Within DFT (r2SCAN), Si: silicon with 2 B and 1 N added, and 2 Si removed, in charge state −1, structure 03ce9f is found to have an energy referenced to the starting point of -0.56 eV.